Calculated properties

1. GaZn2AuBa (#44): r2SCAN meta-GGA Ba 5p electron count per atom (filled states) 6.0, DOS-weighted average of E − EF over occupied Ba 5p states -13.59 eV, Au 5d electron count per atom (filled states) 9.7, DOS-weighted average of E − EF over occupied Au 5d states -4.80 eV, Zn 3d electron count per atom (filled states) 10, DOS-weighted average of E − EF over occupied Zn 3d states -7.38 eV